1. tetragonal tungsten bronze K₂TbNb₅O₁₅(111) surface: DFT (r2SCAN) surface energy 0.92 J/m²
2. monoclinic ordered Cs₀.₂₅Na₁.₇₅S₅(101) surface [Pm]: DFT (r2SCAN) surface energy 0.21 J/m²
3. orthorhombic B₆O₃N₄(011) surface [Fdd2]: DFT (r2SCAN) (remark: may be polar) surface energy 1.52 J/m²
4. Co2NbSn [I4/mmm], (112) surface: DFT-PBEsol surface energy 1.69 J/m²
5. orthorhombic CoNi₄Pt(010) surface [Cmmm]: DFT (r2SCAN) surface energy 2.34 J/m²
6. orthorhombic LaCoSi₂(111) surface [Cmcm]: DFT (r2SCAN) surface energy 1.29 J/m²
7. MnP-type PtGe [Pnma], (001) surface: DFT (r2SCAN) surface energy 1.10 J/m²
8. orthorhombic KFeO₂(001) surface [Pbca]: DFT (r2SCAN) surface energy 1.06 J/m²
9. cubic Cr₃CoNiSiC(311) surface [F4̄3m]: DFT (r2SCAN) surface energy 2.63 J/m²
10. tetragonal Zn₄P₂S(103) surface [P4₃2₁2]: r2SCAN+rVV10 (remark: may be polar) surface energy 0.80 J/m²
11. Ba4Mn2TiSnO11 [P42/mmc], (112) surface: DFT (r2SCAN) surface energy 0.91 J/m²